DFT results

PBE run on CaGe₂Pd₂ (I4/mmm), -1.5% biaxial strain in the (001) plane finished: N(E) within ~0.2 eV of EF = 0.536 states/eV per atom, average of the two in-plane principal stresses (tension taken as positive) = -1.149 GPa
PBE run on CaMn2Te3 (P-3m1) (remark: not the ground state) finished: N(E) within ~0.2 eV of EF = 0.324 states/eV per atom, spin polarisation near the Fermi level = 10.24 %, maximum local spin moment = 4.165 μ_B
PBE run on AuPd₅Sn₂ (Amm2), at 4 GPa finished: N(E) within ~0.2 eV of EF = 0.360 states/eV per atom
PBE run on Ag₂Cu₃NiSi₂ (R3m), at 3 GPa finished: N(E) within ~0.2 eV of EF = 0.347 states/eV per atom
RPBE run on GePbCSn (P3m1), +3% biaxial strain in the (0001) plane, other dimensions held (remark: doubtful) finished: N(E) within ~0.2 eV of EF = 0.286 states/eV per atom, average vF = 3.036 10⁵ m/s
LAK run on Mn6IrPtN2 (P4/mmm) finished: N(E) within ~0.2 eV of EF = 0.661 states/eV per atom, spin polarisation near the Fermi level = -3.91 %, maximum local spin moment = 3.627 μ_B
PBE run on NiPd (P-3m1), -0.5% uniaxial strain along [11-20] finished: N(E) within ~0.2 eV of EF = 1.675 states/eV per atom, spin polarisation near the Fermi level = -58.04 %, maximum local spin moment = 0.761 μ_B, elastic strain energy = 0.191 meV atom⁻¹, tension-positive uniaxial stress = -0.954 GPa
r2SCAN+SOC run on Ti6GaPb (P-6m2), at 2 GPa (remark: doubtful) finished: N(E) within ~0.2 eV of EF = 0.731 states/eV per atom
PBE run on C₅Ta₃W₂ (I4/mmm), at 4 GPa finished: N(E) within ~0.2 eV of EF = 0.342 states/eV per atom
PBEsol run on C₂Mo₃N₂Nb (P3m1), +1.6% uniaxial strain along [11-20] finished: N(E) within ~0.2 eV of EF = 0.348 states/eV per atom, elastic strain energy = 4.281 meV atom⁻¹, tension-positive uniaxial stress = 8.333 GPa
LDA (VWN) run on Ta2Ru2RhCo3 (C2/m) finished: N(E) within ~0.2 eV of EF = 1.005 states/eV per atom
PBEsol run on CGeSi₂ (Pm), at 1.5 GPa finished: N(E) within ~0.2 eV of EF = 0.076 states/eV per atom
WC run on Co₂CuNb (P4/mmm) finished: N(E) within ~0.2 eV of EF = 0.198 states/eV per atom, average vF = 4.068 10⁵ m/s
PBEsol run on MoN₂Ru (R-3m) finished: N(E) within ~0.2 eV of EF = 0.673 states/eV per atom, average vF = 4.746 10⁵ m/s
PBE run on BiPd (P6₃/mmc) finished: N(E) within ~0.2 eV of EF = 0.484 states/eV per atom, average vF = 8.306 10⁵ m/s
AM05 run on MoN₂Nb (P-3m1), +1% biaxial strain in the (0001) plane finished: N(E) within ~0.2 eV of EF = 0.388 states/eV per atom, average vF = 6.018 10⁵ m/s, elastic strain energy = 4.664 meV atom⁻¹, average of the two in-plane principal stresses (tension taken as positive) = 6.901 GPa
PBE run on SbVN2Cl2, sheet, +1.6% biaxial strain in its plane finished: N(E) within ~0.2 eV of EF = 0.346 states/eV per atom
PBEsol run on AgIn (C2/m) finished: N(E) within ~0.2 eV of EF = 0.319 states/eV per atom, average vF = 11.76 10⁵ m/s
PBEsol run on Ag₂CoSn (Fm-3m) finished: N(E) within ~0.2 eV of EF = 1.211 states/eV per atom, average vF = 2.498 10⁵ m/s, spin polarisation near the Fermi level = -72.19 %, maximum local spin moment = 1.425 μ_B
LDA (VWN) run on costibite CoSSb (Pmn2₁) finished: N(E) within ~0.2 eV of EF = 0.190 states/eV per atom
revTPSS run on BiO₃Ti (Pm-3m), at 6 GPa finished: N(E) within ~0.2 eV of EF = 0.439 states/eV per atom
r2SCAN+SOC run on W3Nb3PtAg (Pmmm), on the lattice of W3Mo3PtAg finished: N(E) within ~0.2 eV of EF = 0.923 states/eV per atom
PBE run on AuSn₃ (Pm-3m) (remark: doubtful) finished: N(E) within ~0.2 eV of EF = 0.330 states/eV per atom, average vF = 10.23 10⁵ m/s
MS2 run on Ta3SiC4 (P-43m) finished: N(E) within ~0.2 eV of EF = 0.530 states/eV per atom